Calculated properties

baddeleyite-type hafnium dioxide, (W_Hf–Ca_Hf) defect complex, charge -2, spin 1, about C1 symmetry, nucleus: Hf with 7 O at 2.04 to 2.24 Å, 3.4 Å from the atom with the most spin by PBEsol on HSE06 geometries -> net spin within the atom's Voronoi cell 0.012 electrons